[DFT (PBEsol)] Al2MgO4 [Imma], point defect V_O⁰ (next to 3 Al and 1 Mg), 28-atom host supercell, chemical potentials taken from the elemental phases: formation energy = 6.82 eV
[DFT (PBEsol)] ordered In0.5GaAl0.5O3 [R3], point defect V_Ga⁰ (site 2 of 2), 40-atom host supercell, chemical potentials taken from the elemental phases: formation energy = 9.48 eV
[DFT (PBEsol)] GaAl3As4 [P1], neutral Ga vacancy, 32-atom cell, from the pure elements: formation energy = 3.71 eV
[vdW-DF] ordered W0.5Mo0.5Te2 [P-6m2], point defect V_W⁰, 24-atom host supercell, chemical potentials taken from the elemental phases (remark: doubtful: it includes the strain energy of another functional's geometry): formation energy = 1.70 eV
[vdW-DF-cx] ordered CuIn0.5Al0.5O2 [R-3m], point defect Al_In⁰, 32-atom host supercell, chemical potentials taken from the elemental phases (remark: doubtful: it includes the strain energy of another functional's geometry): formation energy = -4.58 eV
[DFT (PBE)] ordered NbWS0.5Se3.5 [P3m1], point defect W_Nb⁰ (site 1 of 2), 48-atom host supercell, chemical potentials taken from the elemental phases (remark: doubtful: it includes the strain energy of another functional's geometry): formation energy = 0.70 eV
[PW91] K3B2Ta2NbO12 [Amm2], neutral O vacancy (site 4 of 7), 40-atom cell, from the pure elements (remark: doubtful: it includes the strain energy of another functional's geometry): formation energy = 5.69 eV
[LAK] InTiZrC [P-6m2], point defect Ti_i⁰, 32-atom host supercell, chemical potentials taken from the elemental phases (remark: doubtful: it includes the strain energy of another functional's geometry): formation energy = 5.53 eV
[DFT-LDA] PdTe2 [Pa-3], neutral Te interstitial, 24-atom cell, Te-rich (remark: doubtful: it includes the strain energy of another functional's geometry): formation energy = 1.85 eV
[SevenNet-l3i5 (machine-learned potential)] CuPt-type In0.5Ga0.5As, point defect V_In⁰, 28-atom host supercell, chemical potentials taken from the elemental phases: formation energy = 1.71 eV
[vdW-DF-C09] MoSeTe [P-3m1], point defect Te_Se⁰, +1.2% biaxial strain in the (0001) plane of the ordered structure, 24-atom supercell, referenced to the pure elements (remark: doubtful: it includes the strain energy of another functional's geometry): formation energy = 0.56 eV
[DFT (PBE)] ordered InP0.5As0.5 [R3m], point defect As_In⁰ (next to 1 As and 3 P), 32-atom host supercell, chemical potentials taken from the elemental phases: formation energy = 1.66 eV
[PET-MAD-S 1.6 (machine-learned potential)] TaC [P3m1], point defect V_C⁰ (site 1 of 5), C-rich limit, 30-atom supercell: formation energy = 2.12 eV
[DFT (PBEsol)] Sc2TiSiO7 [Cm], neutral Cu interstitial, 33-atom cell, from the pure elements: formation energy = 3.30 eV
[vdW-DF-cx] ordered Hf0.2Zr0.8N [C2/m], point defect V_Zr⁰ (site 2 of 2), 30-atom host supercell, chemical potentials taken from the elemental phases (remark: doubtful: it includes the strain energy of another functional's geometry): formation energy = 3.21 eV
[r2SCAN+D3(BJ)] CdAg3 [P63/mmc], point defect V_Ag⁰, Ag-rich limit, 24-atom supercell (remark: doubtful: it includes the strain energy of another functional's geometry): formation energy = 0.80 eV
[DFT (r2SCAN)] ordered SnS1.5Se0.5 [P3m1], point defect S_i⁰, biaxially strained by +1% in the (0001) plane, supercell of 24 atoms, pure-element chemical potentials (remark: doubtful: it includes the strain energy of another functional's geometry): formation energy = 1.78 eV
[optB88-vdW] Na2H [P-3m1], point defect V_H⁰, H-rich limit, 27-atom supercell (remark: doubtful: it includes the strain energy of another functional's geometry): formation energy = 0.54 eV
[MACE-MPA-0 (machine-learned potential)] GeCrTe3, point defect Te_Cr⁰ in a sheet, 30-atom host supercell, chemical potentials taken from the elemental phases: formation energy = 1.18 eV
[vdW-DF-cx] PbGe [F-43m], point defect V_Pb⁰, Pb-rich limit, 32-atom supercell (remark: doubtful: it includes the strain energy of another functional's geometry): formation energy = 1.47 eV
[r2SCAN+D3(BJ)] ordered Bi2Se1.5Te1.5 [Cm], point defect Se_Bi⁰ (site 1 of 4), 30-atom host supercell, chemical potentials taken from the elemental phases: formation energy = 2.16 eV
[SevenNet-l3i5+D3(BJ) (machine-learned potential)] InSc4YN6 [C2], point defect In_Sc⁰ (site 1 of 4), 36-atom host supercell, chemical potentials taken from the elemental phases: formation energy = 4.45 eV
[PBEsol+D3] α-Bi2SeO5, point defect V_O⁰ (site 5 of 6), 32-atom host supercell, chemical potentials taken from the elemental phases (remark: doubtful: it includes the strain energy of another functional's geometry): formation energy = 1.97 eV
[DFT (PBEsol)] ordered MgZnSi0.5Ge0.5S4 [C2/m], point defect V_S⁰ (next to 1 Mg, 1 Si and 2 Zn), 28-atom host supercell, chemical potentials taken from the elemental phases: formation energy = 1.24 eV